Calculated properties

Compound	Space group	System	Method	Result
C6NH6Br3	P2_1/m	under biaxial strain of -3% in the (001) plane	rev-vdW-DF2	directional harmonic mean hole mass ⟨1/mh*⟩⁻¹ 1.521 mₑ
Ta2Ni2Au	P4/mbm	-	GGA-PBEsol	heat of formation -0.23 eV per atom
Sr3Al3Ge2NbO14	P321	-	MACE-MPA-0 (machine-learned potential)	heat of formation -2.86 eV per atom
YHf3N4	P6_3/mmc	-	r²SCAN	lattice parameter a 3.243 angstrom; c-axis lattice parameter 21.48 angstrom; D_calc 11.55 g/cm³; mean nearest-neighbour (NN) spacing 2.269 angstrom
V2B	I4/mcm	at a pressure of 20 GPa	PET-OMAD-S (machine-learned potential)	V/N 9.5 Å3/atom
C10H22Cl4Se2Sn	C2/c	-	HSE06+D3	electron band mass 7.41 mₑ
CsIBr2	P63/mmc	-	HSE06	computed direct gap Eg,dir 3.102 eV
Zr3InN2	P6_3/mmc	at a pressure of 16 GPa	GGA-PBEsol	computed band-gap energy 0.00 eV
Co2WSi3	P-4m2	-	PET-OMat-S (machine-learned potential)	heat of formation -0.32 eV per atom
Pd5Li2Sb	I4/mmm	on the lattice of Pd5Cu2Sb	GGA-PBEsol	average DOS within approximately ±0.2 eV of the Fermi level 0.401 states/eV per atom
ordered InAs0.2Sb0.8	R3m	-	LDA	V/N 32.7 Å3/atom
HgCd2S2Se	R3m	-	Stillinger-Weber (force field)	V/N 25.9 Å3/atom